| crystal | symmetry | theory | result |
|---|---|---|---|
| Ba2Au4Zn3Sn | P-4m2, tetragonal | r²SCAN | volume 23.5 Å³/atom |
| SrAgPdF6 | P-31c, trigonal | r²SCAN | log moment slope with log volume -0.20; hydrostatic bulk modulus 31.9 GPa |